DFT results

tetragonal polymorph of ZrO₂ (P42/nmc) with 6.25% of its cation sites taken by Sr and 6.25% by Mo, stress-free, Zr₂₈Sr₂Mo₂O₆₄ SQS supercell, one configuration | r2SCAN+rVV10 (remark: not checked against measurements) | mean optical permittivity 5.10
amorphous SiO₂ surface with Si-CH₃ species at an areal density of 4.1 nm⁻², C atom (in a molecule with no bond to the surface; bonded to O and 2 C; one of 2 alike) of intact adsorbed hexafluoroacetylacetone (enol), surface concentration Γ = 0.69 nm⁻² | PBEsol ΔSCF on r2SCAN+rVV10 geometries (remark: its lab check passed, but had no case like this; one small patch, and a learned potential made the glass; at best metastable, as a reacted form is lower) | core-level C 1s binding energy (from the vacuum level of the adsorbate-free surface, calibrated to one measured line) 292.93 eV
a-InGaZnO₄ at a low density of 5.24 g/cm³, Zn atom (bonded to 4 O; 3.35 Å from the defect) at an O vacancy (charge +2; the missing O was bonded to 1 In, 1 Ga and 1 Zn; nearest metals Zn at 2.2 Å, Ga at 3.0 Å, Zn at 3.4 Å, In at 3.4 Å and Zn at 3.4 Å) | DFT-r2SCAN (remark: not checked against measurements; a learned potential made the glass; the structure isn't a minimum in HSE06; includes a lasting rearrangement of the glass; without the cell's charged background, about 0.2 eV higher per unit of positive charge; with the core hole its sign may differ) | initial-state Zn 1s binding-energy shift (relative to its element's mean in the defect-free film) -0.18 eV | initial-state Zn 1s binding-energy shift (relative to the same atom without the defect) -0.35 eV
an extra Ag atom in hydrogenated amorphous silicon, with 10% H, charge 0, mean over cells | DD-PBE0 on r2SCAN geometries (remark: not checked against measurements; a learned potential made the glass; charge or spin leaves the guest in some cells; a saddle is unconfirmed; an electronic state is unsure) | barrier to migrate 10 Å from its lowest site 1.32 eV
the third transition state in the aqueous cleavage of the Si-O bond of SiF3-OSiH3 (a cluster model of SiO2) by NH3, 3 further explicit waters, etchant at 1 mol/L, associative path; at this point: 2 H transfers | B3LYP-D4/C-PCM | Si-O distance (bond to the leaving group) 1.841 Å | magnitude of the imaginary frequency 540 cm-1
Co(H₂O₂)(O₂)(H₂O)₄⁺ (aq), octahedral, quintet, ligand bound by 1 O and 1 OH, protonated at O and coordinated O; ligand, in any protonation state: peroxide | B3LYP-D4/C-PCM with 12 explicit outer waters (remark: a ligand is largely a radical, so the oxidation state is only formal) | mean bond length from Co to the ligand's O 2.099 Å | mean bond length from Co to the ligand's OH 2.163 Å | mean bond length from Co to water 2.126 Å | number of hydrogen bonds donated to the outer waters 8 | number of hydrogen bonds accepted from the outer waters 4
4H-SiC (space group P63mc), N on C's site next to O on C's site, 4H polytype, charge 0, spin 1/2, on the hexagonal site of C and the quasi-cubic site of C, about Cs symmetry, nucleus: Si with 2 C at 1.87 Å and 1 Si at 2.47 Å, with the most spin | DFT-HSE06 (remark: this charge is never the stable one; the isotropic part lacks core polarization) | isotropic ²⁹Si hyperfine coupling a -680 MHz | axial ²⁹Si hyperfine coupling b (A∥ = a + 2b) -59.3 MHz
dissociation of adsorbed CH₂CHCCH into adsorbed CHCHCCH and H on Rh(211) | harmonic transition-state theory on RPBE//rev-vdW-DF2 | log10 of the forward rate constant in s⁻¹ (200 °C) 8.8 | log10 of the forward rate constant in s⁻¹ (300 °C) 9.6 | log10 of the forward rate constant in s⁻¹ (400 °C) 10.2 | log10 of the backward rate constant in s⁻¹ (300 °C, per site at unit coverages) 8.7 | log10 of the reaction probability per collision from the gas (300 °C) 0.0
reaction cyclo[CH(SiH3)CHCHCHCH]* → cyclo[CH(SiH2)CHCHCHCH]* + H* on Si-terminated C49-TiSi2(021) (axes a < c < b) | harmonic transition-state theory on optB88-vdW//rev-vdW-DF2 (remark: the same calculation in rev-vdW-DF2 missed its lab check on barriers) | log10 of the forward rate constant in s⁻¹ (200 °C) 10.1 | log10 of the forward rate constant in s⁻¹ (300 °C) 10.8 | log10 of the forward rate constant in s⁻¹ (400 °C) 11.3 | log10 of the backward rate constant in s⁻¹ (300 °C, per site at unit coverages) 9.8 | log10 of the reaction probability per collision from the gas (300 °C) 0.0
carbon (space group Fd-3m, #227), struck C lattice atom, 4-fold coordinated by C, 184 atoms in the cell, 0 K, knock-on direction ≈3° from [100] and 52° from an outward bond vector, C atom 3.5 Å ahead and 0.2 Å off that line, one run with recoil energy 32.6 eV | r2SCAN molecular dynamics | number of vacant C sites left 1 | number of atoms left out of place (interstitial, shifted or on another element's site) 2 | number of atoms that took a like atom's site 0.00 | final distance of the struck atom from its site 2.9 Å
polar orthorhombic (Pca21) HfO2, (011) film at 0% biaxial strain | r2SCAN+rVV10 (remark: not checked against measurements) | lattice constant a 5.231 Å | lattice constant b 5.018 Å | lattice constant c 5.044 Å
beta-gallia, Ga-site Ag (Ag_Ga), Ga site with 6 O ligands, mean bond length 2.00 Å, net spin moment 0 μB when the charge is +2 and 1 μB when it is +1 | DFT-HSE06 (remark: such energies were too low in their lab check) | vertical emission energy if radiative (electron capture at charge +2) 2.87 eV
Al-doped 3C-SiC (F-43m) with 3.12% of the Si sites substituted (1.5×10²¹ cm⁻³), non-SOC calculation, ordered array of neutral impurities, host at its undoped r2SCAN lattice constants | TASK on r2SCAN geometries (remark: the same calculation in HSE06 missed its lab check) | calculated change in the band gap on doping (between the host-like band edges) -0.010 eV
neutral N atom interacting with a second neutral N atom in vacuum, lowest state found, impact parameter b = 0, vs. Ecm | scalar-relativistic Hartree-Fock (remark: not checked against measurements) | distance of closest approach (at 1 eV) 0.866 Å | distance of closest approach (at 3 eV) 0.843 Å | distance of closest approach (at 10 eV) 0.785 Å | distance of closest approach (at 30 eV) 0.692 Å | distance of closest approach (at 100 eV) 0.548 Å | distance of closest approach (at 300 eV) 0.3877 Å
substrate-free brookite-type TiO₂ film ((111) orientation, 2 cation layers), indices based on a 9.2 × 5.4 × 5.1 Å unit cell, bare surfaces | r2SCAN+rVV10 (remark: this method missed its lab check) | change from the bulk in the spacing between cation layers 1 and 2 (counted from the face with the higher vacuum level) -1.3 %
Ge-Si bond breaking by OH⁻(aq) in SiGe modeled as a GeH₃-SiH₃ cluster, adduct-free direct pathway, 1 M etchant, 3 added explicit waters | r2SCAN-D4/SMD//B3LYP-D4 (remark: this method missed its lab check) | Gibbs energy of the reactant complex relative to the separated reactants (25 °C) 30.5 kJ/mol | Gibbs energy of the first transition state relative to the separated reactants (Ge-O forms and Ge-Si breaks, 25 °C) 115.6 kJ/mol | Gibbs energy of the intermediate relative to the separated reactants (with the bond broken and a new group on the center, 25 °C) 102.1 kJ/mol | Gibbs energy of the second transition state relative to the separated reactants (H transfer, 25 °C) 98.0 kJ/mol | Gibbs energy of the product complex relative to the separated reactants (25 °C) 19.0 kJ/mol
TiCl₄ adsorbed at the fluorinated (10-10) face of wurtzite ZnO, 11.9 F per square nanometre, coverage 0.75 per nm², reacted: split into TiCl3 (on F, O and Zn) and Cl (on Zn), 1 Ti-Cl bond opened | ωB97M-V//r2SCAN+rVV10 (remark: not checked against measurements; the surface is metastable, as it has a lower form; other products may be lower) | reactive adsorption energy from the gas (negative if exothermic) -2.22 eV
unimolecular gas-phase decomposition of the rearranged CH₂FCH₂ monocation to C₂H₃F⁺ + H, parent molecule: 2-fluoroethyl radical | ωB97M-V//ωB97X-D3(BJ) (remark: not checked against measurements) | dissociation energy at 0 K 3.86 eV
aqueous cleavage of the Si-O bond of Si(OSiH3)2(SiH3)-OSiH3 (a cluster model of silicon's native oxide) by OH⁻, with 3 extra explicit water molecules and 1 M etchant, via an associative route | ωB97M-V/SMD//B3LYP-D4 (remark: this method missed its lab check) | electronic energy of the reactant complex relative to the separated reactants -27.4 kJ/mol | electronic energy of the first transition state relative to the separated reactants (Si-O forms) -40.4 kJ/mol | electronic energy of the intermediate relative to the separated reactants (adduct) -86.2 kJ/mol | electronic energy of the second transition state relative to the separated reactants (Si-O breaks) -64.2 kJ/mol | electronic energy of the product complex relative to the separated reactants -82.7 kJ/mol
V_O defect in the TiN(001)–a-HfO₂–TiN(001) sandwich, site coordinated to 3 Hf and 1 Ti, 2.2 Å from the electrode's surface plane at interface 2, 8.6×10¹³ cm⁻² | DFT-PBEsol (remark: one site in one model; the defect moves or rebonds away from this site; not checked against measurements) | formation energy at the electrode's Fermi level (against O2 molecules) 5.25 eV | scavenging energy to move this site's O into the electrode (negative if favourable) (between the electrode's inner atoms) 6.80 eV | scavenging energy to move this site's O into the electrode (negative if favourable) (in a vacancy of N that the electrode already has) 0.93 eV | energy to move this site's O to the nearer interface (negative if favourable) 0.95 eV
adsorbed Al(N(CH₃)₂)2F on the Al–Co-terminated (110) surface of CoAl | detailed balance with unit sticking on r2SCAN+rVV10//rev-vdW-DF2 (remark: the same calculation in rev-vdW-DF2 missed its lab check on binding energies; the slab's lower magnetic state isn't used) | log10 of the desorption rate constant in s⁻¹ (200 °C) -8.3 | log10 of the desorption rate constant in s⁻¹ (300 °C) -3.5 | log10 of the desorption rate constant in s⁻¹ (400 °C) -0.1
gas-phase reaction InEt2(hmds) + H2O → InEt(hmds)(OH) + C2H6, hmds: bis(trimethylsilyl)amido | transition-state theory on r2SCAN-D4//PBE0-D3(BJ) (remark: not checked against measurements; the barrier from the reactants' complex may be much higher) | log10 of the rate per molecule in s⁻¹ under 100 Pa of the co-reactant (200 °C) -2.3 | log10 of the rate per molecule in s⁻¹ under 100 Pa of the co-reactant (300 °C) -1.6 | log10 of the rate per molecule in s⁻¹ under 100 Pa of the co-reactant (400 °C) -1.0
the reaction Ru(tmm)(CO)3(g) + 3 O2(g) → Ru(s) + 2 CO2(g) + 5 CO(g) + 3 H2(g), tmm: trimethylenemethane | RPBE//rev-vdW-DF2 (remark: this method missed its lab check, putting depositions too far uphill) | electronic reaction energy -7.34 eV | reaction free energy with each gas at 1 bar (200 °C) -11.96 eV | reaction free energy with each gas at 1 bar (300 °C) -12.78 eV | reaction free energy with each gas at 1 bar (400 °C) -13.59 eV
gas-phase ion-pair formation e⁻ + Al2Me6 → AlMe3⁺ + AlMe3⁻ + e⁻ | CCSD(T)//ωB97X-D3(BJ) (remark: not checked against measurements) | thermochemical threshold energy at 0 K 9.85 eV